Calculated properties

cubic V7Ru [Im-3m] / MACE-MPA-0 (machine-learned potential) / volume: 13.5 Å^3/atom
FeB-type hafnium monosilicide [Pnma], at 5 gigapascals / DFT (PBEsol) / near-Fermi-level density of states (DOS, window half-width ≈ 0.2 eV): 0.217 states/eV per atom
cubic strontium hexafluorogermanate [Fm-3m] / hybrid DFT (HSE06) / electron band mass: 0.61 m0
rhombohedral ordered In0.5Ga0.5P0.5As0.5 [R3m], (0001) biaxial strain, ε_∥ = -4.5%, ε_⊥ = 0 / hybrid DFT (HSE06) / computed bandgap: 1.12 eV